[DD-PBE0 on HSE06 geometries] rutile TiO2 in P42/mnm, vacancy of O next to a vacancy of Ti, charge -1, spin 1/2, about C1 symmetry (remark: this charge is never the stable one): total oxygen spin population = 1.07 electrons, total titanium spin population = -0.07 electrons
[PBEsol on HSE06 geometries] cubic yttrium(III) oxide, V_{Y}, charge +2, spin 3/2, on the Y site with 6 O at a mean 2.28 Å, about C2 symmetry (remark: the state is in doubt; the ground state is unsure): total oxygen spin population = 3.04 electrons, total yttrium spin population = -0.04 electrons
[DD-PBE0 on HSE06 geometries] α-quartz silicon dioxide in P3₂21, no. 154, Pb_{Si}, charge +1, spin 1/2, about C1 symmetry (remark: HSE06, which gave the structure, may spread the hole too far): total oxygen spin population = 1.02 electrons, total lead spin population = -0.01 electrons, total silicon spin population = -0.01 electrons
[DD-PBE0 on HSE06 geometries] wurtzite zinc(II) oxide in P6₃mc, no. 186, V_{Zn}, charge +1, spin 3/2, about C3v symmetry: total oxygen spin population = 2.93 electrons, total zinc spin population = 0.07 electrons
[DD-PBE0 on HSE06 geometries] m-zirconium oxide, (V_{O}–V_{O}) defect complex, charge -1, spin 1/2, on the O site with 4 Zr at a mean 2.21 Å and the O site with 4 Zr at a mean 2.21 Å, about Ci symmetry: total oxygen spin population = 0.23 electrons, total zirconium spin population = 0.77 electrons